amorphous Ga-Zn-O with Ga:Zn = 1:2, Zn atom (bonded to 4 O at 1.87 to 2.25 Å), pristine, quenched model 7
functional: LAK on r2SCAN geometries
remark: such values missed their lab check; a learned potential made the glass
C_Q(⁶⁷Zn): 41.6 MHz

amorphous Ga-Zn-O with Ga:Zn = 1:1, Zn atom (bonded to 4 O; 3.90 Å from the defect) at an O vacancy (charge +2; the missing O was bonded to 2 Ga and 1 Zn; nearest metals Zn at 2.5 Å, Ga at 2.9 Å, Ga at 2.9 Å, Zn at 2.9 Å and Ga at 3.1 Å)
functional: r2SCAN
remark: such values missed their lab check; a learned potential made the glass; includes a lasting rearrangement of the glass
C_Q(⁶⁷Zn): 35.6 MHz
quadrupolar asymmetry parameter η_Q: 0.22

amorphous In-Zn-O with In:Zn = 1:2, Zn atom (neighbours O at 1.96, 2.00, 2.03 and 2.04 Å; nearest metal Zn at 2.60 Å; 2.56 Å from the defect) at interstitial H (charge +1; as a hydroxyl; nearest metals Zn at 2.5 Å, Zn at 2.6 Å, Zn at 2.6 Å, Zn at 2.7 Å and Zn at 2.9 Å)
functional: r2SCAN
remark: such values missed their lab check; a learned potential made the glass
C_Q(⁶⁷Zn): 24.2 MHz
quadrupolar asymmetry parameter η_Q: 0.45

amorphous In-Zn oxide (In:Zn = 1:5), Zn atom (bonded to 4 O at 1.92 to 2.02 Å) (the lower in coupling of 2 such), defect-free, quenched sample 5
functional: r2SCAN with semicore states
remark: such values missed their lab check; a learned potential made the glass
C_Q(⁶⁷Zn): -18.9 MHz

amorphous In-Zn-O with In:Zn = 1:3, Zn atom (bonded to 4 O at 1.92 to 2.04 Å) (the higher in coupling of 2 such), pristine, quenched model 7
functional: LAK on r2SCAN geometries
remark: such values missed their lab check; a learned potential made the glass
C_Q(⁶⁷Zn): -18.7 MHz

amorphous In-Ga-Zn oxide (In:Ga:Zn = 1:3:2), Zn atom (bonded to 4 O; 2.27 Å from the defect) at interstitial H (charge +1; as a hydroxyl; nearest metals Zn at 2.3 Å, Ga at 2.3 Å, Zn at 2.8 Å, Ga at 2.9 Å and Ga at 3.0 Å)
functional: LAK on r2SCAN geometries
remark: such values missed their lab check; a learned potential made the glass; includes a lasting rearrangement of the glass
C_Q(⁶⁷Zn): 13.1 MHz

amorphous Ga-Zn-O with Ga:Zn = 1:5, Zn atom (bonded to 4 O; to 5 O without the defect; 2.30 Å from the defect) at an O vacancy holding two H (charge +2; as one H on metal and a hydroxyl; the missing O was bonded to 1 Ga and 3 Zn; nearest metals Ga at 1.7 Å, Zn at 2.1 Å, Zn at 2.1 Å, Zn at 2.3 Å and Zn at 3.4 Å)
functional: LAK on r2SCAN geometries
remark: such values missed their lab check; a learned potential made the glass; the sign means little, as η is near 1
C_Q(⁶⁷Zn): 22.1 MHz

a-InGaZnO (In:Ga:Zn = 5:1:6), Zn atom (bonded to 4 O and 1 H; to 4 O without the defect; 1.72 Å from the defect) at interstitial H (charge -1; as H on metal; nearest metals Zn at 1.6 Å, Zn at 1.7 Å, In at 3.1 Å, In at 3.4 Å and Zn at 3.4 Å)
functional: HSE06 on r2SCAN geometries
remark: such values missed their lab check; a learned potential made the glass; usually not the lowest form at this charge; includes a lasting rearrangement of the glass
C_Q(⁶⁷Zn): -13.5 MHz

a-InGaZnO (In:Ga:Zn = 2:1:3), Zn atom (bonded to 4 O; 3.20 Å from the defect) at two interstitial H from a split H2 (charge 0; as one H on metal and a hydroxyl; the metals nearest to either H are Zn at 1.7 Å, Zn at 1.8 Å, Zn at 2.2 Å, In at 2.6 Å and In at 2.8 Å)
functional: HSE06 on r2SCAN geometries
remark: such values missed their lab check; a learned potential made the glass
C_Q(⁶⁷Zn): 18.7 MHz

a-InGaZnO4 (cooling rate 3 K/ps), Zn atom (bonded to 4 O; 3.51 Å from the defect) at an O vacancy with one H 3.6 Å away (charge -1; as H on metal; the missing O was bonded to 2 In and 1 Zn; the metals nearest to the vacant site are Zn at 1.4 Å, Ga at 1.5 Å, In at 2.4 Å, Zn at 2.9 Å and Zn at 3.5 Å)
functional: HSE06 on r2SCAN geometries
remark: such values missed their lab check; a learned potential made the glass; metals trap two of the electrons, and in HSE06 such forms are almost never as stable as charge +1
C_Q(⁶⁷Zn): 33.4 MHz

a-InGaZnO (In:Ga:Zn = 1:3:6), Zn atom (bonded to 4 O at 1.93 to 2.11 Å), pristine, quenched model 8
functional: LAK on r2SCAN geometries
remark: such values missed their lab check; a learned potential made the glass
C_Q(⁶⁷Zn): -24.1 MHz

amorphous In-Zn oxide (In:Zn = 2:1), Zn atom (bonded to 4 O; to 5 O without the defect; 2.45 Å from the defect) at interstitial H (charge -1; as H on metal; nearest metals Zn at 1.7 Å, In at 2.0 Å, Zn at 2.5 Å, In at 3.1 Å and In at 3.3 Å)
functional: LAK on r2SCAN geometries
remark: such values missed their lab check; a learned potential made the glass; usually not the lowest form at this charge; includes a lasting rearrangement of the glass
C_Q(⁶⁷Zn): -33.5 MHz

amorphous In-Ga-Zn oxide (In:Ga:Zn = 3:1:1), Zn atom (with a share of the trapped electrons; neighbours O at 2.07, 2.18, 2.26 and 2.38 Å; nearest metal In at 2.68 Å; 5.28 Å from the defect) at interstitial H (charge -1; as a hydroxyl; nearest metals In at 2.3 Å, Zn at 2.3 Å, Zn at 2.6 Å, In at 2.7 Å and In at 2.8 Å)
functional: r2SCAN
remark: such values missed their lab check; a learned potential made the glass; it may ionize in a larger cell; metals trap two of the electrons, and in HSE06 such forms are almost never as stable as charge +1
C_Q(⁶⁷Zn): -13.2 MHz
quadrupolar asymmetry parameter η_Q: 0.83

a-InGaZnO (In:Ga:Zn = 1:4:1), Zn atom (bonded to 4 O at 1.90 to 1.99 Å), pristine, quenched model 7
functional: r2SCAN with semicore states
remark: such values missed their lab check; a learned potential made the glass
C_Q(⁶⁷Zn): -17.5 MHz

a-InGaZnO (In:Ga:Zn = 2:1:1), Zn atom (bonded to 4 O; 3.98 Å from the defect) at an O vacancy with one H 2.9 Å away (charge -1; as H on metal; the missing O was bonded to 2 In, 1 Ga and 1 Zn; the metals nearest to the vacant site are Ga at 1.6 Å, In at 1.9 Å, Zn at 2.3 Å, In at 2.3 Å and Zn at 3.0 Å)
functional: LAK on r2SCAN geometries
remark: such values missed their lab check; a learned potential made the glass; it may ionize in a larger cell; metals trap two of the electrons, and in HSE06 such forms are almost never as stable as charge +1; the sign means little, as η is near 1
C_Q(⁶⁷Zn): -12.7 MHz

amorphous Ga-Zn-O with Ga:Zn = 2:1, Zn atom (bonded to 4 O and 1 H; to 5 O without the defect; 2.00 Å from the defect) at an O vacancy holding one H (charge -1; as H on metal; the missing O was bonded to 2 Ga and 1 Zn; nearest metals Ga at 1.7 Å, Zn at 2.0 Å, Ga at 2.5 Å, Zn at 3.0 Å and Ga at 3.1 Å)
functional: r2SCAN
remark: such values missed their lab check; a learned potential made the glass; metals trap two of the electrons
C_Q(⁶⁷Zn): 32.8 MHz
quadrupolar asymmetry parameter η_Q: 0.51